Calculated properties

Task: estimate the r2SCAN+U result for Fe23 O25 [No. 2].
Answer: hole effective mass m$_{h}$* at 4° from [100] 23 m_e